Simulation summary

crystal, space group, theory, result
Sr2YSnN3, P2_1/m, r²SCAN, formation energy -1.01 eV/atom
K2Nb3SbO11, P1, r²SCAN, density 5.10 g/cm³; cohesive energy 5.77 eV/atom
Ta3CoB4, Pnma, r²SCAN, density 12.80 g/cm³; energy above competing phases 87 meV/atom; cohesive energy 7.34 eV/atom; states at Fermi level 0.30 per eV per atom
Co2Sc2Se5, Cm, r2SCAN+rVV10, largest atomic moment 2.26 μB; magnetisation 0.00 T